Ba2In2SnBi4 (space group C2/m) by r²SCAN+rVV10 → Bi 6p partial density of states at the Fermi level per eV per Bi atom 0.33
KPtS2O9 (space group P-1) by r²SCAN → Pt 5d partial density of states at the Fermi level per eV per Pt atom 0.89, S 3p partial density of states at the Fermi level per eV per S atom 0.002, O 2p partial density of states at the Fermi level per eV per O atom 0.22
ScTa2Fe9 (space group R-3m) by r²SCAN → Sc 3d partial density of states at the Fermi level per eV per Sc atom 0.23, Ta 5d partial density of states at the Fermi level per eV per Ta atom 0.70, Fe 3d partial density of states at the Fermi level per eV per Fe atom 0.33
La5Sb4Te (space group Immm) by r²SCAN+rVV10 → La 5d partial density of states at the Fermi level per eV per La atom 0.40, La 4f partial density of states at the Fermi level per eV per La atom 0.054, Sb 5s partial density of states at the Fermi level per eV per Sb atom 0.001, Sb 5p partial density of states at the Fermi level per eV per Sb atom 0.070, Te 5s partial density of states at the Fermi level per eV per Te atom 0.001, Te 5p partial density of states at the Fermi level per eV per Te atom 0.037
Sr3Ca3Ru4O14 (space group P1) by r²SCAN → Sr 4d partial density of states at the Fermi level per eV per Sr atom 0.019, Ca 3d partial density of states at the Fermi level per eV per Ca atom 0.023, Ru 4d partial density of states at the Fermi level per eV per Ru atom 0.77, O 2p partial density of states at the Fermi level per eV per O atom 0.096
Sr5AuZn2 (space group I4/mcm) by r²SCAN → Sr 4d partial density of states at the Fermi level per eV per Sr atom 0.84, Au 5d partial density of states at the Fermi level per eV per Au atom 0.038, Zn 3d partial density of states at the Fermi level per eV per Zn atom 0.006
Ca2Pd17 (space group R-3m) by r²SCAN → Ca 3d partial density of states at the Fermi level per eV per Ca atom 0.10, Pd 4d partial density of states at the Fermi level per eV per Pd atom 1.16
YPt4Al (space group Cmmm) by r²SCAN → Y 4d partial density of states at the Fermi level per eV per Y atom 0.31, Pt 5d partial density of states at the Fermi level per eV per Pt atom 0.22, Al 3p partial density of states at the Fermi level per eV per Al atom 0.17